DFT results

* Co2PtNi3Al6, (100) film, about 12 Å thick ({102} on the underlying tetragonal axes), with Ru for the outermost Co: PBEsol total magnetic moment per atom 0.05 μB/atom
* V2Sc2O7 (C2/m), (010) facet, 13.3 Å thick film: HISS total magnetic moment per atom 0.18 μB/atom